formula  system  functional  remark  change in adsorption energy from the clean surface (positive if weaker) [eV]
COOH on acac-precovered Ru(10-15) (1.8 acac/nm²)  1.69 nm² cell, acac: acetylacetonate  r2SCAN+rVV10//rev-vdW-DF2  the same calculation in rev-vdW-DF2 missed its lab check on clean surfaces; the clean surface's cell may differ in width  -0.49